Calculated properties

otherwise clean Si₀.₅Ge₀.₅(001)-(2×1) strained to the Si lattice constant (−2.0%), reaction SiH2CH3* → SiH(CH3)* + H* (decomposition of an adsorbed fragment; the group's H moves to a surface Si atom that is three or more bonds from its site, and its Si atom bonds to a surface Ge atom that is two bonds from its site) at the two atoms of one dimer (Si-SiH2CH3 and Si-H), 2.36 nm² cell by RPBE//r²SCAN+rVV10 (remark: not checked against measurements; one random arrangement of the alloy) => best-site reaction energy to the product, among the sites sampled -0.31 eV
a-SiO₂ with a surface OH coverage of 4.1 per nm², reaction O-H* + MoCl5 → O-MoCl4* + HCl at a full inhibitor layer of butylphosphonic acid (bound by BuPO3H2 + OH* → PC4H10O3* + H2O; 3.4 per nm²), less one molecule per cell,, 1.45 nm² cell by HSE06-D3(BJ)//r²SCAN+rVV10 (remark: not checked against measurements; one patch of a glass that a learned potential made; the separated products may be too high; the slab has a lower form) => energy of the separated products relative to the separated reactants -0.75 eV
elementary step CH₂C(C)C(CH)CH₂* + O* → CH₂C(C)C(C)CH₂* + OH* on Ru(101̄5) by optB88-vdW//rev-vdW-DF2 (remark: not checked against measurements) => ΔE of reaction with adsorbates at infinite separation 0.04 eV
Ir(CH₂CHCH₂)(a) → Ir(a) + CH₂CHCH₂(a) on the (211) face of iridium by rev-vdW-DF2 (remark: this method puts whole depositions too far uphill) => ΔE of reaction with adsorbates at infinite separation -0.21 eV
CH₃NC(CH₃)NC* → CH₂NC(CH₃)NC* + H* on Ni(111) by optB88-vdW//rev-vdW-DF2 (remark: not checked against measurements) => ΔE of reaction with adsorbates at infinite separation 0.13 eV
a-SiBCN (8 at.% H, Si₂₈B₂₄N₅₄C₈H₁₀ supercell), reaction Si-N + NH3 → Si-NH2 + H-N of one molecule with one Si-N bond, at one 1.67 Å bond picked as typical, with the attacked Si bonded to 3 N and 1 C, and the leaving N to 3 Si at angles of 124° and 140° to the bond by r²SCAN+rVV10 (remark: this method missed its lab check on reaction energies; the glass is a bond-switching model; other bonds change too; this glass's gap and easiest reactions may be those of defects; the attacked bond doesn't fully break) => E(product) − E(empty glass) − E(free molecule) 2.68 eV
reaction C6H6* → cyclo[CCHCHCHCHCH]* + H* on Si-terminated hexagonal MoSi2(10-11) by rev-vdW-DF2 (remark: not checked against measurements) => ΔE of reaction with adsorbates at infinite separation -0.26 eV
reaction Ti(CH3CH(CH3)O)4* + H* → Ti(CH3CH(CH3)O)3* + CH3CH(CH3)OH* on N/Ti-terminated TiN(100) by RPBE//rev-vdW-DF2 (remark: this method puts whole depositions too far uphill) => ΔE of reaction with adsorbates at infinite separation 0.41 eV